First-principles data

compound; case; theory; remark; net s spin on the atom (in its PAW sphere) [electrons]; net p spin on the atom (in its PAW sphere) [electrons]; net d spin on the atom (in its PAW sphere) [electrons]
low-density amorphous structure of InGaZnO4 at 5.24 grams per cubic centimetre; "In atom (neighbours O at 2.05, 2.09, 2.13 and 2.29 Å; nearest metal Zn at 3.07 Å; 3.71 Å from the defect) with the most spin in its sphere at an O vacancy holding one H (charge 0; as H on metal; the missing O was bonded to 1 In, 1 Ga and 1 Zn; nearest metals Zn at 1.9 Å, In at 2.3 Å, Ga at 3.2 Å, In at 3.7 Å and In at 3.8 Å)"; LAK on r2SCAN geometries; "a learned potential made the glass; it may ionize in a larger cell; this form is never the stable one in HSE06"; 0.102; 0.032; -0.003